Computed values

formula, symmetry, system, functional, result
NiAgAl2 intermetallic, Imm2, -, PBEsol+DMFT, largest lasting moment of a d shell in the paramagnet 0.061 μB; largest instantaneous moment of a d shell 0.948 μB; mass enhancement of the quasiparticles 1.157
Pd3Cd7 intermetallic, Im-3m, -, SevenNet-l3i5 (machine-learned potential), longitudinal speed of sound in a polycrystal 3.044 km/s; transverse speed of sound in a polycrystal 1.102 km/s; elastic Debye temperature 133.4 K
scandium yttrium gallium antimonide (Sc2Y2GaSb5), R-3m, -, PBEsol, volume 26.1 Å³ per atom
CdRhBr6, R-3, -, r2SCAN, density 5.368 g/cm³; mean distance to the nearest neighbour 2.525 Å; lattice constant a 6.517 Å; lattice constant c 17.53 Å; mean distance from the Br site to its first shell of neighbours 2.485 Å
Al5AsGaP5, P3m1, -1.2% isotropic strain within the (0001) plane, PET-OMAD-S (machine-learned potential), "energy relative to the unstrained cell 3.241 meV/atom; mean in-plane stress, positive in tension -2.122 GPa"
titanium selenide (Ti2Se3), R-3m, +1% [11-20] uniaxial strain, GFN1-xTB (tight binding), calculated band gap 0.00 eV
barium iron platinum phosphide (BaFePtP2), F222, -, PBEsol, lattice constant a 5.561 Å; lattice constant b 5.562 Å; lattice constant c 12.27 Å; density 7.878 g/cm³; mean distance to the nearest neighbour 2.521 Å; shortest distance from Ba to its first shell of neighbours 3.334 Å
CsCl-type plutonium monosulphide, -, -, PBEsol+SOC, "density of states within about 0.2 eV of the Fermi level 1.735 states/eV per atom; largest spin moment on one atom 5.180 μB; largest orbital moment on one atom, in size 2.138 μB"